| Crystal | Symmetry | System | Functional | Remark | Result |
|---|---|---|---|---|---|
| Fe1 Ni5 | P4/mmm, #123 | +3% biaxial strain in the (001) plane, other dimensions held | PBEsol | - | theoretical band gap 0.00 eV |
| Ag3 Ba3 Ca1 Pd3 Sr2 | C2, #5 | +2% biaxial strain in the (100) plane | r²SCAN | - | average volume per atom 31.4 A^3/atom |
| Cl4 In2 Rb1 Tl1 | P2/m, #10 | - | r²SCAN | - | bulk modulus B 21 GPa |
| VRh2 | I4/mmm | on the lattice of CrRh2 | r²SCAN | - | DOS near EF (about ±0.2 eV) 1.025 states/eV per atom; Fermi velocity averaged over the Fermi surface 4.385 10⁵ m/s; polycrystalline shear modulus in the Voigt-Reuss-Hill approximation 111.3 GPa; Young's modulus (Voigt–Reuss–Hill average) 298.0 GPa; elastic tensor component C11 519.8 GPa; elastic tensor component C12 142.2 GPa |
| Nb3 Ni4 Ru5 | Pmmm, #47 | - | HSE06 | - | DOS near EF (about ±0.4 eV) 0.508 states/eV per atom |
| FeI4 | I-42m | - | r²SCAN | - | net magnetization 0.80 μB per atom |
| Cu3 K1 S2 | R3̄m, #166 | - | LDA | doubtful: it includes the strain energy of another functional's geometry | heat of formation -0.39 eV atom⁻¹ |
| Sn2 Te6 Ti1 | R3̄, #148 | R-3 order with 67% unlike pairs | r²SCAN+D3(BJ) | - | DOS near EF (about ±0.4 eV) 0.624 states/eV per atom |